Computed values

Task: estimate the r²SCAN+rVV10 result for Ti(NMe2)4 adsorbed on hydroxylated rutile SnO2(110), with 4.7 terminal OH and 4.7 bridging OH per nm² (coverage 0.78 per nm², reacted: TiC8H25N4 (with H from the surface, on O)) (remark: not checked against measurements; depends on the slab's thickness; other products may be lower).
Answer: ΔE_ads, reactive, from the gas phase (exothermic < 0) -1.73 eV

Q: What does PBEsol give for the interfacial boron interstitial in coincidence-matched Al3Sc(111)/TiN(111) with the TiN slab terminated by N (Γ = 1/0.87 atoms/nm², 1:4 interface supercell, twisted by 0°, TiN lattice strained -3.4% and -3.4%) (remark: not checked against measurements; an idealized interface, with no sites tried inside the TiN)?
A: The ΔE_seg for the preferred segregation site, vs an interstitial site in bulk Al3Sc (<0 = bound) is -0.03 eV.

Task: estimate the r²SCAN+rVV10//rev-vdW-DF2 result for the reaction RuCp2* → Ru(cyclo[CCHCHCHCH])(Cp)* + H* on Ru(10-15) precovered with 8.9 NH per nm² (A = 1.69 nm²) (remark: the same calculation in rev-vdW-DF2 missed its lab check on clean surfaces' barriers; the clean surface was searched harder than the layer; it binds differently on the clean surface).
Answer: transition-state energy relative to that on the clean surface, both referenced to the gas phase 3.31 eV

Task: estimate the HSE06 ΔSCF on r²SCAN geometries result for a hydroxyl's O at interstitial H (charge +1) in amorphous Ga-Zn mixed oxide with a molar Ga-to-Zn ratio of 1:2 (remark: a learned potential made the glass; most sites include a lasting rearrangement of the glass).
Answer: O 1s ΔBE spread (1σ over 27 sites) 0.49 eV

Task: estimate the rev-vdW-DF2//r²SCAN+rVV10 result for the reaction Al* + F* + Hdmae(g) → Al(dmae)* + HF(g) (dmae = 2-dimethylaminoethoxide) at a top Al atom (originally bonded to 6 F) on sixfold-coordinated site on the α-AlF3 (01-12) surface (cell area 1.92 nm²) (remark: not checked against measurements).
Answer: ligand uptake energy (negative = exothermic) -0.71 eV

Task: estimate the r²SCAN+rVV10 result for a Si atom (in ClH2Si; bonded to 2 H and Cl, and to Pt of the surface) of the adsorbed product of the step SiH2Cl2 → SiH2Cl* + Cl* on adsorbate-free Pt (111) facet (0.94 nm⁻² coverage) (remark: the program warned about the relaxation's electronic state; the product may have lower forms).
Answer: length of the Si–H bond 1.48 Å, length of the Si–Cl bond 2.15 Å, adsorbate–surface Si–Pt bond length 2.26 Å and Δz above the uppermost heavy atom of the adsorbate-free surface 2.4 Å

Q: What does PBEsol on rescaled r²SCAN geometries give for the S interstitial in cubic CoSi (P2_13) (p(S2) = 1 bar, compound formation neglected) (remark: not checked against measurements; the small cell strains the interstitial, raising its energy)?
A: The log10 of the sulfur solubility (atoms per host atom) at 100 °C is -82.7, the log10 of the sulfur solubility (atoms per host atom) at 400 °C is -48.1 and the log10 of the sulfur solubility (atoms per host atom) at 800 °C is -32.0.

Q: What does HISS give for a near-interface Ga vacancy, Al2SiO5 on (0001) GaN (4.1 Å into the GaN from interface 2 (N-face (000-1) GaN against Al2SiO5), site bonded to 4 N) (remark: one site in one model; the defect moves or rebonds away from this site; not converged with the cell's size; the same calculation in HSE06 missed its lab check)?
A: The effective correlation energy U for defect charge q = +2 is 0.00 eV and the effective correlation energy U for defect charge q = +1 is 0.14 eV.